Formula, Case, Method, Remark, Reaction energy ΔE for taking up the ligand [eV]
clean Y2O3(111) slab with the bixbyite structure, "reaction YCl3* + NH3(g) → YCl3(NH3)* at a top Y atom (originally bonded to 5 O), 1.94 nm² cell", RPBE//r²SCAN+rVV10, not checked against measurements; a state may be metastable, 0.14